Compound & System & Method & Remark & Result \\
\hline
pristine Co(0001) & B atom (in BCl; bonded to Cl, and to 3 Co of the surface) of reacted BCl3 (split into BCl (on Co) and 2 × Cl (on Co)), surface coverage 1.19 nm⁻² & r2SCAN+rVV10 & other products may be lower & d_B-Cl 1.73 Å; shortest B–Co_surf bond distance 1.99 Å; d_max(B–Co_surf) 2.02 Å; vertical position with respect to the top non-H surface atom prior to adsorption 1.5 Å \\
unpassivated germanium (100) in the p(2×2) tilted-dimer structure & B atom (in BCl2; bonded to 2 Cl, and to Ge of the surface) of reacted BCl3 (split into BCl2 (on Ge) and Cl (on Ge)), surface coverage 0.78 nm⁻² & r2SCAN+rVV10 & other products may be lower & d_B-Cl 1.74 Å; B–Ge(surf) bond length 2.05 Å; vertical position with respect to the top non-H surface atom prior to adsorption 1.5 Å \\